DFT results

We ran SevenNet-0 (machine-learned potential) on a (11-20)-oriented surface of RuIr in P-6m2, hexagonal (6.8-Å-thick slab) and found that its E_surf is 2.78 J/m^2.
When a (11-20)-oriented surface of NaIrS₂ in P-3m1, trigonal (5.4-Å-thick slab) is calculated with HSE (remark: doubtful: it includes the strain energy of another functional's geometry), the E_surf is 1.30 J/m^2.
When the (110) surface of RbK2H2F in I4/mmm (11.2 Å film) is calculated with DFT-LDA (remark: doubtful: it includes the strain energy of another functional's geometry), the E_surf is 0.25 J/m^2.
We ran BEEF-vdW on the (010) surface of CuBSSe in Cc (10.8 Å film) (remark: doubtful: it includes the strain energy of another functional's geometry) and found that its E_surf is 0.26 J/m^2.
We ran rev-vdW-DF2 on a (100)-oriented surface of VWRu in P4/nmm, tetragonal (4.5-Å-thick slab) (remark: doubtful: it includes the strain energy of another functional's geometry) and found that its E_surf is 3.41 J/m^2.
We ran r2SCAN+SOC on the (110) surface of Ti3W2Zn in P4/mmm (6.7 Å film) (remark: doubtful: it includes the strain energy of another functional's geometry) and found that its E_surf is 2.42 J/m^2.
We ran HSE on a (010)-oriented surface of Ag₃Cu₄ in Cm, monoclinic (5.5-Å-thick slab) (remark: doubtful: it includes the strain energy of another functional's geometry) and found that its E_surf is 1.15 J/m^2.
We ran HSE12s on a (110)-oriented surface of Ba₃Pd₂Ge₄ in C2/m, monoclinic (7.9-Å-thick slab) (remark: doubtful: it includes the strain energy of another functional's geometry) and found that its E_surf is 0.71 J/m^2.
When a (100)-oriented surface of CrB-type ScSi (5.9-Å-thick slab) is calculated with r²SCAN, the E_surf is 1.95 J/m^2.
We ran HSE on a (110)-oriented surface of Ti₅NiGa₄ in P4/mmm, tetragonal (3.9-Å-thick slab) (remark: doubtful: it includes the strain energy of another functional's geometry) and found that its E_surf is 1.48 J/m^2.
When a (100)-oriented surface of Hf₂Si in I4/mcm, tetragonal (13.0-Å-thick slab) is calculated with r²SCAN, the E_surf is 2.78 J/m^2.
We ran GGA-PBEsol on the (100) surface of BaMgAg2In in I-4m2 (9.0 Å film) and found that its E_surf is 0.74 J/m^2.
We ran GGA-PBEsol on the (110) surface of quaternary Heusler CrFeCoGe in F-43m (8.0 Å film) (remark: doubtful) and found that its E_surf is 2.15 J/m^2.
We ran HSEsol+SOC on a (001)-oriented surface of KGeTe₃ in P-1, triclinic (13.0-Å-thick slab) (remark: doubtful: it includes the strain energy of another functional's geometry) and found that its E_surf is 0.25 J/m^2.
We ran optB88-vdW on a (100)-oriented surface of Hg₃Zn₂Te₅ in Imm2, orthorhombic (8.9-Å-thick slab) (remark: doubtful: it includes the strain energy of another functional's geometry) and found that its E_surf is 0.27 J/m^2.
We ran HSE on a (10-10)-oriented surface of CsVI₃ in P6₃/mmc, hexagonal (13.8-Å-thick slab) (remark: not the ground state) and found that its E_surf is 0.06 J/m^2.
When a (100)-oriented surface of Cu₂InAlSe₄ in I-42m, tetragonal (14.2-Å-thick slab) is calculated with PET-OMat-S (machine-learned potential), the E_surf is 0.59 J/m^2.
We ran r²SCAN on a (10-11)-oriented surface of CoCu₄ in R-3m, rhombohedral (8.6-Å-thick slab) and found that its E_surf is 1.94 J/m^2.
We ran r²SCAN on a (001)-oriented surface of MgLaSn in I4/mmm, tetragonal (8.2-Å-thick slab) and found that its E_surf is 0.59 J/m^2.
When a (110)-oriented surface of Ba₃Au in Cmcm, orthorhombic (12.6-Å-thick slab) is calculated with PET-OMAD-S (machine-learned potential), the E_surf is 0.35 J/m^2.
We ran GGA-PBEsol on a (010)-oriented surface of Mg₂C₃ in C2/m, monoclinic (14.0-Å-thick slab) and found that its E_surf is 0.79 J/m^2.
We ran r2SCAN+SOC on a (11-20)-oriented surface of Ba₂MgAu in R3m, rhombohedral (4.7-Å-thick slab) (remark: doubtful: it includes the strain energy of another functional's geometry) and found that its E_surf is 0.38 J/m^2.
When a (10-10)-oriented surface of Ta₂NiAl₃ in P6₃/mmc, hexagonal (4.4-Å-thick slab) is calculated with r²SCAN, the E_surf is 2.39 J/m^2.
We ran r²SCAN on a (11-20)-oriented surface of K₄HgP₂ in R-3m, rhombohedral (11.2-Å-thick slab) and found that its E_surf is 0.32 J/m^2.